DFT results

Compound & Symmetry & Functional & Result \\
\hline
ScSe & P6$_{3}$/mmc & r²SCAN & ΔE$_{f}$ -1.81 eV/atom \\
RaHfO3 & Pm-3m & PBEsol & ΔE$_{f}$ -3.34 eV/atom \\
beta-V$_{2}$Zn$_{2}$O$_{7}$ & C2/m & r²SCAN+rVV10 & ΔE$_{f}$ -2.25 eV/atom \\
RbCrCl3 & Cmcm & r²SCAN+U+rVV10 & calculated band gap 1.25 eV \\